First-principles data

Formula, Space group, Case, Method, Remark, Highest zone-center phonon frequency [cm⁻¹]
rhombohedral LiSc2TaO6, "R3, No. 146", +0.75% (0001) biaxial strain, r²SCAN, without LO-TO splitting, 742